Simulation summary

gaseous Sn(OH)(OiPr) (name: hydroxo(isopropoxo)tin) was studied in ωB97X-D3(BJ), where its shortest Sn-O distance (center to ligand) equals 1.967 Å, its longest Sn-O distance (center to ligand) equals 1.978 Å and its O-Sn-O angle equals 93 degrees.

gaseous Sn(OMe)2⁺ (doublet, rearranged, cation of: dimethoxotin) was studied in ωB97X-D3(BJ), where its shortest Sn-O distance equals 1.948 Å.